Computed values

hexagonal CaS (P63/mmc, no. 194), under uniaxial strain of -1% in the [11-20] direction by HSE06 hybrid DFT => computed direct gap E_g,dir 3.884 eV [measured: unstrained CaS (Fm-3m): smallest direct gap 5.3 eV]
tetragonal MgIn2Se4 (I-42m, no. 121), -0.8% (110) biaxial strain by HISS => computed direct gap E_g,dir 2.412 eV, E_strain 0.860 meV/atom, average in-plane stress (σ_xx + σ_yy)/2 (tensile > 0) -0.610 GPa
rhombohedral AgCN (R3m, no. 160) by HSE06+D3 => computed direct gap E_g,dir 5.221 eV
monoclinic SeS2 (C2, no. 5), under uniaxial strain of +1% in the [010] direction by r2SCAN+D3(BJ) => computed direct gap E_g,dir 2.096 eV
tetragonal CO2 (P42/mnm, no. 136) by HSE06+D3 => computed direct gap E_g,dir 8.740 eV
rhombohedral NaCa2InCl6 (R3, no. 146) by HSE06 hybrid DFT => computed direct gap E_g,dir 4.513 eV
ZnSiO3 ilmenite by DD-r2SCANH => computed direct gap E_g,dir 7.458 eV
tetragonal GaBAs2 (P-4m2, no. 115), at 6 GPa by r2SCAN+D3(BJ) => computed direct gap E_g,dir 0.861 eV